WC run on YAgCuIn [F-43m], (110) slab, 9.5 Å film finished: density of states within about 0.2 eV of the Fermi level = 0.594 states/eV per atom
LDA run on Y3IrCuNiAl3 [P-6] (remark: doubtful: it includes the strain energy of another functional's geometry) finished: formation energy = -0.6 eV/atom
HSE06 run on NaSO2 [P2/c], (001) slab, 5.8 Å film finished: electron affinity = 1.3 eV
PBEsol run on TaNbMo2 [P4/mmm] finished: density of states within about 0.4 eV of the Fermi level = 0.666 states/eV per atom
HISS run on LaPtAlSi2 [I4mm], (100) surface, 6.5 Å film (remark: doubtful: it includes the strain energy of another functional's geometry) finished: surface energy = 1.2 J/m2
TPSS run on LiSrBi [Pnma] finished: calculated widest gap near the Fermi level = 0.617 eV, calculated gap between filled and empty levels = 0.617 eV
BEEF-vdW run on alpha-PbO2-type tin(IV) oxide, Au replacing Sn (Au(Sn)), 1 in 8 finished: net spin moment of the cell = 1 μB, largest spin moment on one atom = 0.362 μB
HSE06 run on Sb2Si2O7 [C2/m] finished: density = 4.561 g/cm³, mean distance to the nearest neighbour = 1.720 Å, lattice constant a = 6.930 Å, lattice constant b = 9.557 Å, lattice constant c = 4.579 Å, β of the conventional cell = 98.74 °
r2SCAN run on Ca2Sc2AlZn7 [P21], middle pair (remark: doubtful: the average over energy may be far from the value at the Fermi level itself, and can even change the other way) finished: density of states within about 0.4 eV of the Fermi level = 0.483 states/eV per atom
vdW-DF run on In3PSb2 [P3m1], Sn substituting for P (site 2 of 2), 1 in 6 (remark: doubtful: the moment doesn't fit the electron count, so bands are partly filled on this k-mesh) finished: net spin moment of the cell = 0.587 μB, largest spin moment on one atom = 0.101 μB
HSE06 run on PdZrAs2 [P4/nmm] (remark: doubtful: it includes the strain energy of another functional's geometry) finished: formation energy = -0.9 eV/atom
WC run on SiSn [P4322], (001) slab, 8.9 Å film, hydrogen-capped finished: ionization energy = 4.9 eV
HSE06 run on Mg2Cu3P [P63/mmc], C substituting for P, 1 in 6 (remark: doubtful: it includes the strain energy of another functional's geometry) finished: substitution energy = 3.9 eV
PBEsol run on YSc2AlO6 [R3], neutral Cu interstitial defect (Cu(i)), 40-atom cell finished: net spin moment of the cell = 1 μB, largest spin moment on one atom = 0.133 μB
r2SCAN run on Ag2HgSiSSe3 [Cm], Br replacing S (Br(S)), 1 in 4 finished: substitution energy = 0.5 eV
PBEsol run on Zn5S2SeTe2 [R3m] finished: formation energy = -0.6 eV/atom
LDA run on RuO2 [Pa-3] finished: density of states within about 0.4 eV of the Fermi level = 0.564 states/eV per atom
HSE06+D3(BJ) run on Hf3ZrS7Te [Pm] (remark: doubtful: the average over energy may be far from the value at the Fermi level itself, and can even change the other way) finished: density of states within about 0.4 eV of the Fermi level = 0.064 states/eV per atom
HSE06 run on Ti5In4 [I4/mmm], (110) slab, 21.4 Å film finished: density of states within about 0.2 eV of the Fermi level = 0.516 states/eV per atom
SevenNet-0 (machine-learned potential) run on RuAl2 intermetallic [I4/mmm, #139], Bi atom occupying an Al lattice site, substitution level 1/18 finished: substitution energy = 2.9 eV
PBEsol run on Ta15W [Pm-3m], Nb replacing Ta (Nb(Ta)) (site 1 of 4), 1 in 30 finished: density of states within about 0.4 eV of the Fermi level = 1.221 states/eV per atom
v2-sregTM run on Ta2WO6 [P42/mnm], (001) slab, 16.9 Å film finished: work function = 3.8 eV
r2SCAN+D3(BJ)-ATM run on Nb5Te4 [I4/m], Zn replacing Nb (Zn(Nb)) (12-fold site), 1 in 25 finished: substitution energy = 0.9 eV
HSE06 run on Ba2SrSeO6 [Fm-3m], (110) surface, 5.9 Å film finished: ionization energy = 5.1 eV
optB88-vdW run on MgIn3Sn2 [Cmmm], (010) slab, 21.4 Å film (remark: doubtful) finished: density of states within about 0.2 eV of the Fermi level = 0.433 states/eV per atom
GFN1-xTB (tight binding) run on GeSi7 [R-3m], Sb replacing Si (Sb(Si)) (next to 6 Si), 1 in 28 finished: density of states within about 0.4 eV of the Fermi level = 0.704 states/eV per atom
HSE06+D3 run on AgCoCl3 [Cmc21] (remark: not the ground state) finished: net magnetic moment = 0.6 μB/atom
MACE-MPA-0 (machine-learned potential) run on HfTiN2 [R3m], neutral Hf antisite on the Ti site (Hf(Ti)), 28-atom cell, from the pure elements finished: formation energy = -0.1 eV
HISS run on ZrPtNi2Pd2 [Imm2] finished: calculated band gap = 0.0 eV
HSE06 run on ZnAl2Se3Te [P1], Cu substituting for Zn, 1 in 5 finished: substitution energy = 1.7 eV
LDA run on RuIr2Cu2Al4 [C2], Fe replacing Ru (Fe(Ru)), 1 in 4 finished: density of states within about 0.4 eV of the Fermi level = 0.642 states/eV per atom, spin polarisation near the Fermi level = -0.95 %, net spin moment of the cell = 2.889 μB, largest spin moment on one atom = 1.681 μB
HSE06 run on cadmoselite (cadmium(II) selenide), Te replacing Cd (Te(Cd)), 1 in 18 finished: calculated widest gap near the Fermi level = 1.028 eV, calculated gap between filled and empty levels = 1.028 eV; vs lab value: undoped CdSe (hexagonal, P63mc): band gap = 1.7 eV